formula, space group, case, method, remark, result
Ca2SrO3, P-3m1, Fe(i) center, "the study of a defect (r2SCAN, against HSE06's band edges)", -, "energy of formation of the defect with the Fermi energy at the gap centre, in the growth limit that favours it 3.91 eV; formation energy of the interstitial with the Fermi level at midgap, referenced to the pure element 3.91 eV"
BaNi2As2O8, R-3, -, r2SCAN+U, -, shear modulus 45 GPa; elastic modulus 112 GPa
NiCo7Si16, Fm-3m, C(i) center, r2SCAN, -, net spin moment change of the simulation cell after inserting one carbon atom 0.00 Bohr magnetons
Al5CoFe4, P4/mmm, -, "r2SCAN, from the Fermi surface", -, direction-averaged plasma frequency 2.78 eV
GaFeMgO4, P4_122, (112) slab, r2SCAN+U, -, E_surf 1.7 J/m2
L12 trinickel silicide, -, (111) slab, RPBE, "on (111), next to Ni and Si", activation barrier E_a for N2(ads) dissociation calculated with the RPBE functional 2.88 eV; DFT-RPBE N2 dissociation barrier starting from the gas-phase molecule 2.69 eV; RPBE dissociative adsorption energy of N2 (adjacent fragments) 2.65 eV; transition-state energy E_TS for dissociative adsorption of N2 with the RPBE functional 2.693 eV
Tc2WSi, Fm-3m, -, r2SCAN, -, shear modulus 124 GPa; elastic modulus 329 GPa
brownmillerite In2Sr2O5, Ima2, -, G0W0 with spin-orbit coupling, -, calculated band gap E_g 2.9 eV